DFT results

crystal	case	method	remark	lattice thermal conductivity κL at room temperature including only the force-constant perturbation of the defect [W m⁻¹ K⁻¹]
zinc-blende SiC	Ba at the C position, charge state +4, free-carrier scattering neglected, defect concentration 1 × 10²⁰ cm⁻³	PBEsol (partly with r2SCAN force constants) + T-matrix and Boltzmann transport	the same calculation in r2SCAN missed its lab check on dopants that give free carriers; the defect's scattering is probably a little low; from a small supercell, whose images affect the defect strongly	186